r²SCAN+rVV10 gives orthorhombic La4CaAs5 (Immm, orthorhombic) a C11 of 106 GPa, a C12 of 29.2 GPa, a C13 of 61.9 GPa, a C22 of 140 GPa, a C23 of 30.6 GPa and a C33 of 100 GPa.
r²SCAN+rVV10 gives Ba2CaAs2 (P21/c) a C44 of 12.6 GPa, a C55 of 13.3 GPa, a C66 of 18.3 GPa, a C15 of -3.9 GPa, a C25 of 0.8 GPa and a C35 of 1.0 GPa.
r²SCAN+rVV10 gives rhombohedral Al3Ba3As5 (R-3c, rhombohedral) a C11 of 61.3 GPa, a C12 of 32.8 GPa, a C13 of 24.8 GPa, a C33 of 74.2 GPa, a C44 of 27.6 GPa and a C14 of -3.0 GPa.
r²SCAN+rVV10 gives triclinic Ta2CoSe6 (P-1, triclinic) a C45 of -2.4 GPa, a C46 of 1.1 GPa and a C56 of -5.1 GPa.
r²SCAN gives orthorhombic ordered Ga0.5Al0.5N (Pmc21, orthorhombic) a C44 of 108 GPa, a C55 of 107 GPa and a C66 of 123 GPa.
r²SCAN gives Lu3IrO7 (P21/m) a C46 of -11.6 GPa.
r²SCAN predicts that Ca10Si6F (I-42m) has a C11 of 88.9 GPa, a C12 of 18.7 GPa, a C13 of 36.7 GPa, a C33 of 58.4 GPa, a C44 of 32.8 GPa and a C66 of 37.7 GPa.
r²SCAN+U gives Na2UF6 (Immm) a C44 of 12.3 GPa, a C55 of 36.1 GPa and a C66 of 14.9 GPa.
r²SCAN predicts that BaMgGa2Sn2 (P-3m1) has a C11 of 76.9 GPa, a C12 of 44.4 GPa, a C13 of 16.3 GPa, a C33 of 63.5 GPa, a C44 of 31.6 GPa and a C14 of 11.8 GPa.
r²SCAN+rVV10 predicts that trigonal Bi4Mg5Ba (P-3m1, trigonal) has a C11 of 66.0 GPa, a C12 of 32.1 GPa, a C13 of 21.2 GPa, a C33 of 72.8 GPa, a C44 of 17.2 GPa and a C14 of -3.2 GPa.
r²SCAN gives tetragonal BiInNi2Ti2 (I-42d, tetragonal) a C11 of 221 GPa, a C12 of 77.5 GPa, a C13 of 76.7 GPa, a C33 of 215 GPa, a C44 of 59.4 GPa and a C66 of 59.6 GPa.
r²SCAN+rVV10 predicts that orthorhombic NiSr3 (Cmcm, orthorhombic) has a C11 of 41.1 GPa, a C12 of 11.2 GPa, a C13 of 16.0 GPa, a C22 of 31.2 GPa, a C23 of 8.9 GPa and a C33 of 26.9 GPa.
r²SCAN predicts that Rb6Te2O9 (C2/c) has a C11 of 44.1 GPa, a C12 of 20.8 GPa, a C13 of 22.9 GPa, a C22 of 48.1 GPa, a C23 of 21.9 GPa and a C33 of 52.0 GPa.
r²SCAN+U+rVV10 predicts that rhombohedral NiS2O6 (R3, rhombohedral) has a C15 of 3.3 GPa.
r²SCAN predicts that HfPt6Sb (P4/mmm) has a C11 of 304 GPa, a C12 of 183 GPa, a C13 of 179 GPa, a C33 of 288 GPa, a C44 of 52.1 GPa and a C66 of 82.7 GPa.
r²SCAN+U predicts that triclinic WTiSr2O6 (P-1, triclinic) has a C45 of 9.0 GPa, a C46 of 9.7 GPa and a C56 of 10.9 GPa.